Relaxed structures from a DFT study of randomly placed Ni atoms on Co sites in CoSi2 (Fm-3m); 25.1 per 100 lattice sites, or 75% of the Co sites

They can include metastable forms, forms that only their symmetry keeps from distorting, and reference structures, such as a clean host or a free molecule. Many lattices were held, and may come from another functional. Learned potentials proposed many of the starting structures, and made any amorphous part.

A periodic cell (17 Co, 52 Ni and 138 Si atoms), relaxed in PBEsol with the lattice free:
207
Lattice="5.3371 -8.0139 8.0121 -10.7081 -8.042 -2.6763 8.0254 -8.0317 -10.7139" pbc="T T T"
Si -1.369 -14.731 -12.04
Ni -0.006 -16.06 -10.711
Co -2.676 -13.411 -10.714
Ni 2.66 -13.38 -10.723
Ni 5.342 -10.712 -10.708
Si -1.352 -17.409 -9.384
Si 1.354 -17.409 -9.37
Si 4.002 -14.764 -9.387
Si -4.018 -14.718 -9.402
Si -1.351 -14.716 -9.379
Si 1.341 -14.747 -9.358
Si -1.386 -12.055 -9.378
Si 1.311 -12.056 -9.381
Si 4.009 -12.063 -9.375
Si 6.699 -12.035 -9.356
Si 4.017 -9.361 -9.371
Si 6.7 -9.366 -9.364
Ni -0.021 -18.747 -8.042
Ni -2.684 -16.059 -8.039
Co 2.664 -16.059 -8.038
Ni -5.36 -13.407 -8.03
Ni -0.001 -13.383 -8.037
Ni 5.336 -13.383 -8.043
Co -2.675 -10.717 -8.026
Ni 2.664 -10.719 -8.047
Co 8.034 -10.702 -8.044
Ni 5.342 -8.031 -8.042
Si 1.307 -20.08 -6.685
Si -1.338 -17.399 -6.691
Si 1.319 -17.381 -6.704
Si 3.986 -17.382 -6.734
Si 1.328 -14.757 -6.695
Si -4.019 -14.728 -6.707
Si -1.332 -14.729 -6.698
Si 3.983 -14.729 -6.723
Si 6.676 -14.702 -6.716
Si -6.706 -12.068 -6.701
Si 1.336 -12.067 -6.699
Si -4.019 -12.032 -6.728
Si -1.357 -12.04 -6.714
Si 4.026 -12.035 -6.687
Si 6.681 -12.006 -6.705
Si 9.349 -12.037 -6.71
Si -3.983 -9.368 -6.698
Si -1.371 -9.371 -6.689
Si 1.332 -9.375 -6.698
Si 4.024 -9.377 -6.696
Si 6.689 -9.383 -6.703
Si 4.003 -6.679 -6.713
Ni 2.672 -18.737 -5.38
Co -0.025 -16.061 -5.366
Ni 5.348 -16.049 -5.367
Ni -2.694 -13.387 -5.361
Ni 2.673 -13.38 -5.357
Ni 8.011 -13.383 -5.375
Ni -5.364 -10.711 -5.36
Ni 0.013 -10.722 -5.354
Co 5.336 -10.698 -5.358
Ni 2.667 -8.038 -5.367
Co -2.676 -8.029 -5.34
Si 9.359 -17.372 -4.059
Si 6.679 -9.371 -4.051
Si 1.293 -20.082 -4.012
Si 3.962 -20.09 -4.02
Si 6.651 -20.068 -4.046
Si -1.329 -17.417 -4.033
Si 1.294 -17.416 -4.034
Si 3.982 -17.399 -4.045
Si 6.678 -17.391 -4.037
Si -4.027 -14.724 -4.024
Si -1.34 -14.746 -4.034
Si 1.314 -14.749 -4.044
Si 4.002 -14.714 -4.029
Si 6.696 -14.709 -4.026
Si 9.381 -14.712 -4.026
Si 11.996 -14.704 -4.029
Si -6.713 -12.066 -4.034
Si -1.347 -12.054 -4.033
Si 1.346 -12.056 -4.008
Si -4.032 -12.044 -4.024
Si 4.02 -12.027 -4.027
Si 6.677 -12.026 -4.045
Si 9.358 -12.049 -4.014
Si -9.378 -9.391 -4.01
Si -6.69 -9.384 -4.012
Si -4.009 -9.358 -4.028
Si -1.353 -9.365 -4.036
Si 1.338 -9.367 -4.023
Si 4.021 -9.37 -4.033
Si -3.999 -6.702 -4.023
Si -1.349 -6.697 -4.026
Si 1.343 -6.681 -4.019
Si 3.993 -6.686 -4.019
Si 1.343 -4.025 -4.013
Co -0.021 -18.722 -2.682
Ni 5.328 -18.722 -2.709
Ni -2.701 -16.059 -2.693
Ni 2.673 -16.058 -2.703
Ni 8.009 -16.061 -2.693
Ni -5.365 -13.39 -2.691
Ni -0.009 -13.384 -2.695
Ni 5.349 -13.384 -2.697
Co 10.685 -13.365 -2.704
Ni -8.03 -10.71 -2.683
Ni -2.685 -10.722 -2.7
Ni 2.667 -10.696 -2.674
Ni 8.011 -10.701 -2.702
Ni -5.37 -8.032 -2.683
Ni 0.004 -8.041 -2.689
Ni 5.352 -8.026 -2.684
Co 2.668 -5.354 -2.687
Ni -2.676 -5.347 -2.668
Si 1.329 -20.059 -1.382
Si -1.339 -17.405 -1.374
Si 1.325 -17.423 -1.356
Si 6.662 -17.388 -1.364
Si -1.356 -14.717 -1.35
Si 9.352 -14.666 -1.365
Si 12.018 -14.676 -1.371
Si -1.371 -9.367 -1.351
Si 6.703 -9.369 -1.363
Si 1.336 -6.68 -1.36
Si 3.994 -6.676 -1.362
Si 3.975 -17.407 -1.338
Si -4.01 -14.699 -1.335
Si 1.335 -14.729 -1.345
Si 4 -14.716 -1.34
Si 6.691 -14.702 -1.337
Si -1.36 -12.054 -1.339
Si 1.331 -12.06 -1.331
Si 4.005 -12.057 -1.338
Si -6.689 -12.042 -1.337
Si -4.024 -12.045 -1.32
Si 6.702 -12.048 -1.35
Si 9.375 -12.041 -1.336
Si -9.372 -9.38 -1.322
Si -6.689 -9.386 -1.318
Si -4.024 -9.383 -1.32
Si 1.324 -9.368 -1.332
Si 4.007 -9.359 -1.346
Si -6.699 -6.707 -1.33
Si -4.01 -6.714 -1.334
Si -1.346 -6.71 -1.342
Si -4.016 -4.017 -1.344
Si -1.337 -4.012 -1.337
Si 1.35 -4.026 -1.348
Ni -0.02 -16.056 -0.016
Ni 5.343 -16.062 -0.017
Co -2.673 -13.385 -0.01
Co 2.666 -13.388 -0.037
Co 8 -13.372 -0.008
Co -5.375 -10.719 -0.012
Ni -0.015 -10.698 -0.014
Ni 5.349 -10.687 -0.02
Co -2.678 -8.03 -0.023
Ni 2.667 -8.022 -0.004
Ni -0.005 -5.35 -0.004
Ni 0.005 -0.009 -0.006
Si -1.346 -17.389 1.31
Si -4.019 -14.695 1.31
Si -1.35 -14.707 1.314
Si 1.348 -14.715 1.319
Si 3.976 -14.714 1.318
Si 6.67 -14.694 1.312
Si 1.351 -12.055 1.317
Si -6.695 -12.036 1.325
Si -4.02 -12.03 1.299
Si -1.355 -12.047 1.311
Si 3.977 -12.046 1.313
Si 6.684 -12.042 1.317
Si 9.36 -12.028 1.291
Si -4.042 -9.361 1.31
Si -1.372 -9.358 1.31
Si 1.328 -9.382 1.345
Si 3.99 -9.382 1.346
Si 6.681 -9.352 1.32
Si -1.372 -6.696 1.313
Si 1.321 -6.691 1.334
Si 4.012 -6.685 1.328
Si 1.332 -3.996 1.341
Ni -2.701 -16.062 2.663
Ni -5.362 -13.375 2.666
Ni -0.016 -13.377 2.667
Ni 5.333 -13.368 2.662
Ni -2.676 -10.703 2.675
Co 2.659 -10.705 2.655
Ni 8.007 -10.677 2.664
Ni -0.021 -8.019 2.664
Ni 5.344 -8.017 2.661
Ni 2.669 -5.358 2.663
Si -4.049 -14.717 4
Si -1.355 -14.715 3.984
Si -4.034 -12.033 3.992
Si -1.349 -12.045 3.994
Si 1.337 -12.024 3.978
Si 3.99 -12.02 3.978
Si -1.346 -9.356 3.995
Si 1.353 -9.359 4
Si 3.968 -9.358 3.997
Si 6.66 -9.352 4.004
Si 1.34 -6.697 4.023
Si 3.998 -6.692 4.028
Ni -2.696 -13.384 5.331
Ni -0.024 -10.703 5.335
Ni 5.334 -10.696 5.339
Co 2.664 -8.02 5.341
Si 3.985 -9.337 6.665

A periodic cell (17 Co, 52 Ni and 138 Si atoms), relaxed in PBEsol with the lattice free:
207
Lattice="8.025 8.0172 -5.3326 -10.7292 8.0415 -2.674 0.0028 8.0503 13.3855" pbc="T T T"
Si -4.035 14.705 -6.69
Si -1.377 14.702 -6.669
Co -0.008 10.696 -5.349
Co -2.714 13.396 -5.345
Si 4.019 6.671 -4.017
Si -4.01 9.377 -4.006
Si -1.356 9.399 -4.004
Si 1.302 9.373 -4.017
Si 3.988 9.359 -4.013
Si 6.682 9.358 -4.01
Si -6.699 12.048 -4.002
Si -4.006 12.047 -4
Si -1.376 12.028 -4.025
Si 1.293 12.028 -4.009
Si 3.998 12.043 -3.988
Si -4.031 14.71 -4.014
Si -1.377 14.693 -4.006
Si 1.319 14.714 -3.981
Ni 2.684 5.344 -2.663
Ni -5.369 8.03 -2.671
Ni -0.008 8.022 -2.66
Ni 5.336 8.026 -2.673
Ni -8.04 10.707 -2.669
Co -2.701 10.704 -2.654
Ni 2.661 10.702 -2.661
Ni -5.387 13.403 -2.651
Ni -0.017 13.388 -2.662
Ni -2.699 16.061 -2.654
Si -4.028 4.013 -1.356
Si -1.361 12.044 -1.35
Si -1.332 4.021 -1.33
Si 1.324 4.02 -1.316
Si -6.712 6.686 -1.344
Si -4.018 6.702 -1.347
Si -1.337 6.68 -1.315
Si 1.324 6.676 -1.31
Si 4.008 6.693 -1.321
Si 6.686 9.344 -1.321
Si -9.387 9.374 -1.334
Si -6.694 9.375 -1.332
Si -4.024 9.385 -1.339
Si -1.363 9.378 -1.346
Si 1.317 9.372 -1.328
Si 4.007 9.376 -1.324
Si -4.018 12.045 -1.342
Si -6.714 12.058 -1.322
Si 1.33 12.07 -1.316
Si 3.99 12.054 -1.295
Si -4.025 14.728 -1.313
Si -1.332 14.739 -1.303
Si 1.323 14.733 -1.29
Si -4.023 17.417 -1.306
Si -1.351 17.406 -1.29
Ni 0.002 0.014 -0.003
Ni -2.693 2.684 0.001
Ni -5.357 5.365 0.001
Co -0.001 5.352 0.016
Ni -8.038 8.038 0.003
Ni -2.692 8.033 0.01
Ni 2.67 8.044 0.019
Ni -5.378 10.727 0.017
Ni -0.012 10.71 0.018
Ni 5.359 10.691 0.016
Ni -8.05 13.397 0.016
Ni -2.69 13.392 0.015
Co 2.665 13.386 0.01
Ni -5.37 16.076 0.013
Co -0.015 16.079 0.014
Ni -2.708 18.756 0.017
Si -1.335 4.027 1.333
Si 1.33 4.024 1.336
Si -1.334 6.684 1.339
Si -9.384 9.37 1.35
Si -4.021 9.389 1.337
Si -1.351 9.371 1.343
Si -9.393 12.069 1.348
Si 1.352 12.073 1.34
Si 1.33 14.739 1.326
Si -4.018 6.697 1.352
Si 1.321 6.686 1.354
Si 4.006 6.703 1.368
Si -6.711 9.384 1.353
Si 1.33 9.379 1.366
Si 4.015 9.388 1.367
Si -6.711 12.072 1.364
Si -4.024 12.067 1.353
Si -1.34 12.074 1.351
Si 4.012 12.082 1.353
Si 6.673 12.071 1.381
Si 4.006 14.712 1.368
Si -6.712 14.752 1.385
Si -4.015 14.756 1.385
Si -1.347 14.772 1.364
Si -4.025 17.423 1.381
Si -1.352 17.407 1.362
Si 1.31 17.406 1.353
Si -1.357 20.103 1.373
Ni 0 2.669 2.684
Ni -2.685 5.359 2.686
Ni -0.018 8.043 2.693
Ni -5.356 8.052 2.667
Ni -8.057 10.726 2.675
Ni -2.684 10.719 2.682
Ni 2.671 10.709 2.692
Ni -5.364 13.387 2.683
Ni -0.004 13.387 2.688
Co 5.341 13.384 2.69
Co -2.699 16.088 2.687
Ni 2.66 16.073 2.702
Ni -0.008 18.74 2.718
Co -2.688 21.413 2.724
Si -1.347 4.022 4.017
Si -4.039 6.701 4.038
Si -1.349 6.703 4.037
Si -6.715 9.381 4.029
Si -4.029 9.388 4.029
Si -1.339 9.396 4.045
Si 1.348 9.364 4.049
Si 1.334 12.049 4.017
Si -9.384 12.091 4.041
Si -6.716 12.079 4.044
Si -1.363 12.082 4.045
Si 4.028 12.069 4.012
Si 6.702 12.096 4.037
Si -1.388 14.74 4.016
Si 1.327 14.731 4.012
Si 4.051 14.736 4.028
Si 6.697 14.727 4.042
Si -6.719 17.383 4.029
Si -4.044 17.391 4.032
Si -1.375 17.395 4.023
Si 1.338 17.415 4.038
Si -4.021 20.086 4.022
Si -1.357 20.092 4.038
Si 1.349 6.713 4.05
Si 4.015 9.371 4.051
Si -4.018 12.089 4.055
Si -6.72 14.755 4.053
Si -4.035 14.762 4.054
Ni -0.011 5.356 5.343
Co 2.681 8.037 5.347
Ni -2.682 8.051 5.349
Ni -5.362 10.715 5.351
Ni -0.001 10.725 5.356
Ni 5.345 10.723 5.365
Co -8.046 13.38 5.355
Co -2.683 13.4 5.357
Ni 2.652 13.386 5.367
Co -5.38 16.097 5.377
Ni -0.002 16.068 5.365
Co 5.332 16.068 5.4
Ni -2.692 18.745 5.377
Ni 2.66 18.751 5.381
Ni -0.018 21.438 5.381
Si -1.331 6.715 6.738
Si 1.358 6.71 6.721
Si 1.341 9.342 6.697
Si -4.007 9.399 6.716
Si -1.337 9.383 6.734
Si 1.308 12.043 6.706
Si 4.014 12.045 6.691
Si -6.698 12.091 6.7
Si -4.024 12.086 6.715
Si -1.385 12.054 6.701
Si -9.402 14.721 6.675
Si -6.712 14.723 6.679
Si -4.059 14.716 6.678
Si -1.38 14.722 6.682
Si 1.324 14.734 6.703
Si 4.021 14.726 6.687
Si 6.692 14.719 6.674
Si -6.715 17.394 6.682
Si -4.038 17.39 6.695
Si -1.345 17.418 6.716
Si 1.32 17.415 6.719
Si 4.003 17.392 6.696
Si -4.015 20.091 6.717
Si -1.361 20.091 6.736
Si 1.304 20.081 6.716
Co 0.007 8.047 8.028
Co -2.685 10.719 8.034
Ni 2.668 10.732 8.041
Ni 5.345 13.372 8.043
Ni -8.061 16.101 8.047
Ni -2.682 16.075 8.046
Ni -5.375 18.753 8.046
Co -5.379 13.405 8.051
Ni -0.009 13.404 8.052
Ni 2.665 16.054 8.054
Si -4.027 12.057 9.333
Si -6.707 14.735 9.34
Si -4.043 14.723 9.343
Si -1.358 9.348 9.355
Si -3.988 9.387 9.372
Si 1.314 9.352 9.352
Si -1.37 12.03 9.36
Si 4.021 12.037 9.38
Si -6.698 12.082 9.363
Si 1.328 12.053 9.384
Si -9.401 14.735 9.351
Si -1.356 14.744 9.377
Si 1.328 14.733 9.395
Si -6.701 17.408 9.367
Ni 0.003 10.729 10.713
Ni -2.682 13.407 10.715
Si -1.356 9.376 12.016
Si 1.332 9.387 12.039

A periodic cell (17 Co, 52 Ni and 138 Si atoms), relaxed in PBEsol with the lattice free:
207
Lattice="10.7238 -2.6835 8.0271 2.6769 13.3936 -0.0024 -5.3638 2.6784 13.3794" pbc="T T T"
Si 1.344 1.332 1.344
Si 4.009 12.041 1.329
Si 1.325 4.029 1.351
Si 1.314 6.714 1.352
Si 1.339 9.377 1.358
Ni 2.68 -0.006 2.67
Ni -0.002 2.676 2.669
Ni 2.676 5.357 2.673
Ni 5.356 8.038 2.671
Co 2.682 10.726 2.67
Si 1.337 1.34 4.025
Si -1.353 1.353 4.033
Si 4.003 1.358 4.017
Si 1.339 4.011 4.035
Si 1.326 6.71 4.007
Si 4.027 6.682 4.033
Si 6.704 6.666 4.01
Si 1.338 9.381 3.99
Si 3.995 9.384 4.003
Si 6.693 9.358 4.018
Si 1.348 12.041 4.008
Si 4.003 12.047 4.008
Si 6.69 12.06 4.009
Si 4.021 4.02 4.055
Ni 5.363 0.002 5.343
Co 2.667 2.664 5.342
Ni 2.681 8.034 5.348
Ni 8.049 8.038 5.345
Ni -0.014 10.72 5.348
Ni 5.365 10.712 5.344
Ni 8.035 2.668 5.361
Ni 0.001 5.363 5.351
Co 5.361 5.369 5.353
Ni 2.672 13.39 5.355
Si 6.686 -1.353 6.707
Si -1.343 1.344 6.701
Si 6.69 1.332 6.708
Si 9.38 1.333 6.696
Si 1.339 1.352 6.687
Si 4.004 1.359 6.679
Si -1.331 4.002 6.679
Si 1.367 4.015 6.692
Si 3.997 4.033 6.68
Si 6.668 4.034 6.684
Si 9.365 4.016 6.699
Si -1.331 6.697 6.669
Si 1.363 6.682 6.695
Si 4.017 6.666 6.702
Si 6.683 6.692 6.676
Si 9.377 6.702 6.687
Si 1.343 9.381 6.68
Si 4.014 9.371 6.692
Si 6.707 9.382 6.7
Si 9.375 9.389 6.699
Si 1.341 12.043 6.702
Si 4.009 12.041 6.698
Si 6.704 12.048 6.706
Ni 10.717 -2.67 8.035
Ni 2.678 0.004 8.019
Ni 8.048 -0.01 8.021
Ni 0.002 2.678 8.038
Ni 5.364 2.669 8.019
Ni 10.724 2.674 8.015
Co 2.667 5.356 8.039
Ni 8.041 5.363 8.017
Ni -0.004 8.035 8.02
Ni 5.366 8.039 8.029
Ni 10.715 8.031 8.021
Co 2.678 10.702 8.013
Co 8.04 10.71 8.025
Ni -0.007 13.389 8.024
Si 4.03 4.038 9.349
Si -1.35 9.393 9.349
Si 1.346 9.388 9.347
Si 4.009 9.378 9.349
Si 9.362 -1.342 9.379
Si -1.347 1.33 9.395
Si 1.33 1.324 9.377
Si 4.029 1.333 9.368
Si 6.693 1.332 9.401
Si 9.361 1.351 9.383
Si -1.343 3.999 9.374
Si 1.352 4.021 9.358
Si 6.698 4.009 9.383
Si 9.372 4.019 9.39
Si -1.331 6.695 9.358
Si 1.36 6.695 9.351
Si 4.02 6.673 9.36
Si 6.691 6.68 9.371
Si 9.39 6.681 9.38
Si 6.709 9.385 9.356
Si 9.373 9.386 9.355
Si 12.064 9.354 9.372
Si 4.003 12.045 9.358
Si -1.361 12.058 9.368
Si 1.356 12.054 9.36
Si 6.704 12.051 9.363
Si 9.343 12.061 9.376
Co 5.339 -0.001 10.705
Co -2.688 2.691 10.698
Ni 2.681 2.674 10.699
Co 8.043 2.669 10.693
Ni -0.002 5.367 10.705
Co 5.366 5.361 10.704
Co 10.724 5.355 10.705
Ni -2.684 8.026 10.702
Ni 2.672 8.044 10.713
Ni 8.046 8.036 10.706
Ni -0.004 10.707 10.709
Ni 5.355 10.698 10.713
Ni 10.721 10.71 10.707
Co 2.683 13.385 10.694
Si 1.312 1.335 12.037
Si 4.027 1.331 12.026
Si 6.714 1.323 12.027
Si 9.351 1.34 12.044
Si -1.328 1.354 12.018
Si -4.005 4 12.03
Si -1.341 3.983 12.043
Si 1.328 3.995 12.038
Si 4.034 4.02 12.009
Si 6.705 3.997 12.004
Si 9.373 4.005 12.008
Si -1.345 6.678 12.046
Si 1.348 6.689 12.041
Si 4.035 6.682 12.021
Si 6.702 6.671 12.03
Si 9.391 6.671 12.033
Si -1.345 9.376 12.032
Si 1.338 9.384 12.044
Si 4.015 9.374 12.042
Si 6.707 9.369 12.036
Si 9.386 9.381 12.04
Si -1.351 12.072 12.026
Si 1.346 12.08 12.014
Si 4.011 12.072 12.016
Si 6.709 12.06 12.021
Si 9.375 12.091 12.036
Si -1.331 14.734 12.018
Co 8.051 -0.012 13.394
Co 0.005 2.683 13.389
Ni 5.349 2.682 13.388
Ni 8.041 5.349 13.384
Ni -2.69 5.363 13.395
Ni 2.68 5.354 13.371
Ni -0.009 8.032 13.378
Ni 5.364 8.038 13.369
Ni -2.68 10.702 13.375
Ni 2.674 10.718 13.38
Ni 8.037 10.705 13.378
Ni -0.004 13.384 13.378
Ni 5.36 13.383 13.386
Si 1.326 1.348 14.699
Si 4.019 1.336 14.706
Si 6.719 1.323 14.692
Si -1.331 4.004 14.707
Si 1.329 4.013 14.704
Si 4.008 4.023 14.706
Si 6.704 4.012 14.697
Si -1.339 6.691 14.739
Si 1.352 6.7 14.733
Si 4.02 6.705 14.714
Si 6.706 6.703 14.719
Si 9.373 6.706 14.721
Si -1.348 9.379 14.728
Si 1.35 9.358 14.737
Si 4.015 9.362 14.724
Si 6.707 9.358 14.736
Si 9.371 9.362 14.737
Si 6.712 12.043 14.71
Si -1.37 12.066 14.721
Si 1.328 12.054 14.709
Si 4.012 12.053 14.708
Si 9.394 12.053 14.709
Si 1.341 14.74 14.686
Ni 5.356 -0.001 16.044
Ni 8.049 2.681 16.045
Co 2.692 8.026 16.046
Ni 2.681 2.677 16.062
Ni 5.358 5.344 16.052
Ni -0.001 5.358 16.054
Co 8.034 8.026 16.055
Ni 5.356 10.723 16.05
Ni 2.671 13.386 16.059
Si 1.336 1.337 17.393
Si 4.033 1.327 17.389
Si 6.719 1.315 17.387
Si 1.328 4.033 17.387
Si 4.016 4.022 17.394
Si 6.707 4.009 17.383
Si 1.33 6.727 17.399
Si 4.003 6.701 17.383
Si 6.703 6.709 17.381
Si 4.016 9.357 17.38
Si 6.721 9.37 17.396
Si 4.026 12.049 17.397
Si 6.725 12.031 17.403
Si 9.386 12.043 17.412
Ni 5.361 2.676 18.725
Ni 5.351 8.026 18.742
Co 8.035 10.71 18.74
Ni 5.363 13.395 18.722
Si 4.023 1.328 20.067
Si 6.701 4.001 20.069
Si 6.701 6.697 20.065
Si 6.712 9.38 20.067
Si 6.712 12.04 20.064
